* Ti4MnBi2 (space group I4/mcm, #140), (101) surface, 8.9 Å thin film: PBEsol density of states within about 0.2 eV of the Fermi energy 1.071 states/eV per atom, maximum spin magnetic moment on a single atom 0.000 μ_B
* LaRh2 (space group P63/mmc, #194), (10-10) surface, 9.3 Å thin film: rev-vdW-DF2 density of states within about 0.2 eV of the Fermi energy 0.953 states/eV per atom
* Ir3Rh (space group Pm-3m), (111) surface, 17.6 Å film: PBEsol (remark: doubtful) density of states within about 0.2 eV of the Fermi energy 1.067 states/eV per atom
* GdRu2B2 (space group Fddd, #70), (001) surface, 4.9 Å thin film: HSE06 density of states within about 0.2 eV of the Fermi energy 0.313 states/eV per atom, near-EF spin polarization 4.63 %, maximum spin magnetic moment on a single atom 7.046 μ_B
* NiAl6 (space group R-3, #148), (11-20) surface, 11.0 Å thin film: HSE06 density of states within about 0.2 eV of the Fermi energy 0.300 states/eV per atom
* In3Ga4Ge2 (space group P-62m, #189): PBEsol density of states within about 0.2 eV of the Fermi energy 0.413 states/eV per atom
* V5Ru2 (space group C2/m, #12): TM density of states within about 0.2 eV of the Fermi energy 0.651 states/eV per atom
* Ta7Ni6 (space group R-3m), (10-11) surface, 12.5 Å film: PBEsol density of states within about 0.2 eV of the Fermi energy 1.072 states/eV per atom
* Rh2Pt3 (space group I4/mmm), (110) surface, 5.8 Å film: r2SCAN density of states within about 0.2 eV of the Fermi energy 1.752 states/eV per atom
* Y2Rh2Zn (space group C2/c, #15): PBEsol density of states within about 0.2 eV of the Fermi energy 0.529 states/eV per atom, Voigt–Reuss–Hill shear modulus 34.20 GPa, Young's modulus (Voigt–Reuss–Hill average) 92.65 GPa, ν_VRH 0.355, longitudinal wave velocity of the polycrystalline aggregate 4.437 km s⁻¹, isotropic aggregate VS 2.106 km s⁻¹
* GaSn2Sb (space group I-42d): r2SCAN density of states within about 0.2 eV of the Fermi energy 0.019 states/eV per atom
* RuFe2Al3 (space group P4/mmm, #123), (110) surface, 4.1 Å thin film: r2SCAN density of states within about 0.2 eV of the Fermi energy 0.754 states/eV per atom, near-EF spin polarization -32.53 %, maximum spin magnetic moment on a single atom 2.629 μ_B
* PtNi3Al4 (space group I4/mmm): r2SCAN density of states within about 0.2 eV of the Fermi energy 0.404 states/eV per atom
* Hf2Zr3Se4Te6 (space group Cm), sheet, 2 layers: rev-vdW-DF2 density of states within about 0.2 eV of the Fermi energy 0.194 states/eV per atom
* Ni5SnAs2 (space group Immm, #71), (001) surface, 16.7 Å thin film: r2SCAN density of states within about 0.2 eV of the Fermi energy 0.608 states/eV per atom
* Zr2S (space group P-3m1, #164), (11-20) surface, 14.1 Å thin film: HISS density of states within about 0.2 eV of the Fermi energy 0.338 states/eV per atom